Computed values

According to ωB97M-V/C-PCM//B3LYP-D4, the aqueous cleavage of the Si-N bond of Si(NH2)F2-N(SiH3)2 (a cluster model of silicon nitride) by F⁻ (3 further explicit waters, etchant at 1 mol/L, associative path) (remark: this method missed its lab check; probably overstates the barrier, as another protonated group would leave first; ωB97M-V's Si-N barriers are far below those from measured etch rates) has a log10 of the Eyring rate constant per bond (s⁻¹) at 25 °C and 1 M etchant of -0.2.